Simulation summary

Formula & Symmetry & Method & Result \\
\hline
Br$_8$Co$_2$CsSr & P$\bar{1}$ & r2SCAN+U+rVV10 & magnetization M 0.00 Bohr magnetons per atom \\
CuF$_5$Ga & Immm & DFT-r2SCAN & cell volume per atom 12.3 Å^3/atom \\